Computed values

* adsorbate-free Cu(111), surface Cu atom (bonded to 9 Cu, and to Pt of the adsorbate; 0.1 Å above the adsorbate-free surface's top heavy atom; one of 3 alike) beside the adsorbed product of the step Pt(MeCp)Me3 → Pt(MeCp)Me2* + Me*, surface concentration Γ = 1.14 nm⁻²: PBEsol ΔSCF on r2SCAN+rVV10 geometries (remark: its lab check passed, but had no case like this; the product may have lower forms) core-level Cu 2p3/2 binding energy (from the Fermi level, calibrated to one measured line) 932.49 eV, core-level Cu 2p3/2 binding-energy shift (relative to the substrate's own line) -0.32 eV